[transition-state theory on r2SCAN+rVV10] clean (110) facet of W, reaction [C4H9S]* + Mo(PhEt)2 → [C4H9S]Mo(PhEt)* + PhEt (Mo(PhEt)2 = bis(ethylbenzene)molybdenum) at a full inhibitor layer of butanethiol (bound by BuSH → C4H9S* + ½ H2; 6.1 per nm²), less one molecule per cell,, lateral cell area 1.48 nm², under 10 Pa of gas (remark: not checked against measurements; from a constrained structure, not a true saddle; the reference layer relaxed to a lower form; with estimated vibrations): log10 of the attempt frequency for reaction from the adsorbed state in s⁻¹ at 250 °C = 11.6, log10[k(250 °C)/s⁻¹] for the adsorbed precursor state reacting = -37.8
[transition-state theory on r2SCAN+rVV10] clean (0001) facet of Ru, reaction [C4H8O3P]H* + RuO4 → [C4H8O3P]ORuO2(OH)* at a full inhibitor layer of butylphosphonic acid (bound by BuPO3H2 → PC4H10O3* + ½ H2; 5.7 per nm²), lateral cell area 1.57 nm², under 10 Pa of gas (remark: not checked against measurements; each molecule is taken to wait as the bound ion; the adsorbed precursor is ionized, so this holds only at about one per cell; the reference layer relaxed to a lower form; with estimated vibrations): log10 of the attempt frequency for reaction from the adsorbed state in s⁻¹ at 250 °C = 10.9, log10[k(250 °C)/s⁻¹] for the adsorbed precursor state reacting = -1.4
[transition-state theory on r2SCAN+rVV10] clean (111) facet of Cu, reaction [CH3O3S]* + Hf(NMe2)4 → NMe2* + [CH3O3S]Hf(NMe2)3* (Hf(NMe2)4 = tetrakis(dimethylamido)hafnium) at a full inhibitor layer of methanesulfonic acid (bound by MeSO3H → CH3SO3* + ½ H2; 5.4 per nm²), lateral cell area 1.48 nm², under 10 Pa of gas (remark: not checked against measurements; a lower path may exist; an inhibitor lifts off the surface, over an unknown barrier; from a constrained structure, not a true saddle; includes a rearrangement of the surface; other bonds change too; the reference layer relaxed to a lower form; the top may be a constrained point on the way into the layer; with estimated vibrations): log10 of the attempt frequency for reaction from the adsorbed state in s⁻¹ at 250 °C = 9.9, log10[k(250 °C)/s⁻¹] for the adsorbed precursor state reacting = 1.3
[transition-state theory on r2SCAN+rVV10] clean TiN(100), reaction [C3H5O]* + Ru(tmm)(CO)3 → [C3H5O]Ru(tmm)(CO)2* + CO (Ru(tmm)(CO)3 = tricarbonyl(trimethylenemethane)ruthenium) at a full inhibitor layer of acetone (bound by acetone → C3H5O* + ½ H2; 3.4 per nm²), lateral cell area 1.78 nm², under 10 Pa of gas (remark: not checked against measurements; a higher saddle may lie on the way; from a constrained structure, not a true saddle; its electronic state is in doubt; the constraint may raise the top; the true top may be higher; with estimated vibrations): log10 of the attempt frequency for reaction from the adsorbed state in s⁻¹ at 250 °C = 13.1, log10[k(250 °C)/s⁻¹] for the adsorbed precursor state reacting = -14.3
[transition-state theory on r2SCAN+rVV10] a-SiO2 with an OH site density of 4.1 sites/nm², reaction O-[C3H9Si]* + Si(OH)(OtBu)3 → O-Si(OtBu)3* + [C3H9Si]OH (Si(OH)(OtBu)3 = tris(tert-butoxy)(hydroxy)silane) at a full inhibitor layer of (dimethylamino)trimethylsilane (bound by SiMe3(NMe2) + H* → SiC3H9* + C2H7N; 2.8 per nm²), less one molecule per cell,, lateral cell area 1.45 nm², under 10 Pa of gas (remark: not checked against measurements; a higher saddle may lie on the way; one patch of a glass that a learned potential made; the slab has a lower form; with estimated vibrations): log10 of the attempt frequency for reaction from the adsorbed state in s⁻¹ at 250 °C = 12.0, log10[k(250 °C)/s⁻¹] for the adsorbed precursor state reacting = -19.8
[transition-state theory on r2SCAN+rVV10] clean (110) facet of Mo, reaction Si(NCO)4 → Si(NCO)3* + NCO* at a full inhibitor layer of butanethiol (bound by BuSH → C4H9S* + ½ H2; 5.9 per nm²), lateral cell area 1.54 nm², under 10 Pa of gas (remark: not checked against measurements; from a constrained structure, not a true saddle; the inhibitors move aside, over an unknown barrier; the top may be a constrained point on the way into the layer; with estimated vibrations): log10 of the attempt frequency for reaction from the adsorbed state in s⁻¹ at 250 °C = 7.6, log10[k(250 °C)/s⁻¹] for the adsorbed precursor state reacting = -20.3
[transition-state theory on r2SCAN+rVV10] amorphous HfO2 with 6.7 OH per nm², reaction Ge2H6 → Ge2H5* + H* (with the H going to the surface's O), 1.19 nm² cell, gas at 10 Pa (remark: this method missed its lab check on sticking probabilities; one patch of a glass that a learned potential made; other bonds change too; with estimated vibrations): log10 of the attempt frequency for reaction from the adsorbed state in s⁻¹ at 250 °C = 11.6, log10[k(250 °C)/s⁻¹] for the adsorbed precursor state reacting = 5.3
[transition-state theory on r2SCAN+rVV10] amorphous WO3, OH coverage 4.1 nm⁻² (native WOx model), reaction Mo(MeCp)(CO)2(NO) → Mo(CO)2(NO)* + MeCp* (Mo(MeCp)(CO)2(NO) = dicarbonyl(methylcyclopentadienyl)(nitrosyl)molybdenum), lateral cell area 1.46 nm², under 10 Pa of gas (remark: this method missed its lab check on sticking probabilities; from a constrained structure, not a true saddle; one patch of a glass that a learned potential made; with estimated vibrations): log10 of the attempt frequency for reaction from the adsorbed state in s⁻¹ at 250 °C = 12.6, log10[k(250 °C)/s⁻¹] for the adsorbed precursor state reacting = -0.4